Simulation summary

hexagonal Rb6MnO4 (P6_3mc); PBE+U; largest spin moment on one atom 4.510 μB
tetragonal HfZrCu2Si4 (P4mm); PET-OMat-S (machine-learned potential); volume 15.4 Å³/atom
monoclinic ZrSiN2O (Cm); PBE; density 3.714 g/cm³; mean distance to the nearest neighbour 1.788 Å; lattice constant a 5.546 Å; lattice constant b 9.906 Å; lattice constant c 5.392 Å; β of the conventional cell 99.65 °
orthorhombic CaMgS2 (Imma); PET-MAD-S 1.6 (machine-learned potential); bulk modulus 69 GPa